Computed values

- ordered Hf0.5Zr0.5O2 (#115), interstitial hafnium: DD-RSH-CAM (remark: further charges may be stable) transition level above valence band (+4/+2) 4.31 eV, transition level below conduction band (+4/+2) 2.62 eV, transition level above valence band (+2/+1) 5.24 eV, transition level below conduction band (+2/+1) 1.69 eV, transition level above valence band (+1/0) 5.26 eV, transition level below conduction band (+1/0) 1.68 eV
- MgBe2S3 (#9), chlorine dopant on a sulfur site, 4a site at (0.35, 0.4, 0.09): HSE (remark: further charges may be stable) transition level above valence band (+1/0) 3.74 eV, transition level below conduction band (+1/0) 0.38 eV, transition level above valence band (0/-1) 4.05 eV, transition level below conduction band (0/-1) 0.06 eV
- Li2Mg2(SO4)3 (#60), chlorine dopant on an oxygen site, 8d: 0.06, 0.45, 0.64: r2SCAN with HSE06 band edges transition level above valence band (0/-1) 3.95 eV, transition level below conduction band (0/-1) 3.82 eV
- HfO2 (Pca21), La on Hf's site next to La on Hf's site: PBE0 (remark: the host may rearrange around La_Hf–La_Hf(+2); the host may rearrange around La_Hf–La_Hf(+1)) transition level above valence band (+2/+1) 0.85 eV
- Ba2Mg(BO3)2 (#166), magnesium-site vacancy: HSE (remark: further charges may be stable) transition level above valence band (0/-2) 0.74 eV, transition level below conduction band (0/-2) 5.87 eV
- A-type lanthanum oxide, complex formed by interstitial oxygen and a germanium dopant on a lanthanum site: PBE0 (remark: the host may rearrange around Ge_La–O_i(-3); some electrons of Ge_La–O_i(-5) may be the host's own; the host may rearrange around Ge_La–O_i(-5)) transition level above valence band (-3/-5) 5.24 eV
- BeSnAsP (I212121), Al on Be's site: HSE transition level above valence band (+1/0) 1.35 eV, transition level below conduction band (+1/0) 0.03 eV
- AlSiO3 (#162), carbon dopant on an oxygen site: HSE transition level above valence band (+2/+1) 0.79 eV, transition level below conduction band (+2/+1) 6.02 eV, transition level above valence band (+1/0) 1.62 eV, transition level below conduction band (+1/0) 5.19 eV, transition level above valence band (0/-1) 2.50 eV, transition level below conduction band (0/-1) 4.32 eV
- magnesium orthovanadate (Mg3V2O8) (#166), molybdenum dopant on a vanadium site: DD-RSH-CAM transition level above valence band (+1/0) 4.69 eV, transition level below conduction band (+1/0) 2.23 eV
- MgZnSe2 (Pmn21), Al on Mg's site: HSE transition level above valence band (+1/0) 2.94 eV, transition level below conduction band (+1/0) 0.04 eV
- DyMoO4Cl (#12), oxygen-site vacancy, 4i position, fractional coordinates 0.46, 0, 0.2: HSE (remark: further charges may be stable; 4f levels left out) transition level above valence band (+2/+1) 2.23 eV, transition level below conduction band (+2/+1) 1.57 eV, transition level above valence band (+1/0) 3.32 eV, transition level below conduction band (+1/0) 0.48 eV
- wurtzite ZnSe (P63mc), Li on Zn's site: HSE transition level above valence band (0/-1) 0.11 eV, transition level below conduction band (0/-1) 2.35 eV; vs experiment: ZnSe (F-43m): defect level above the valence band 85 meV (single crystal, for Li, acceptor, from fit of hole concentration against temperature, Hall carrier concentration), defect level above the valence band 115 meV (for Li, shallow substitutional acceptor)